compound	method	remark	calculated band gap energy by the Tauc method [eV]	refractive index n at λ = 633 nm
amorphous LaScHfO<sub>x</sub> (La:Sc:Hf = 39:34:27)	r2SCAN with HSE06's shift	a learned potential made the glass	5.38	2.087
amorphous LaZrHfO<sub>x</sub> (La:Zr:Hf = 62:26:12)	r2SCAN with HSE06's shift	a learned potential made the glass	5.16	2.107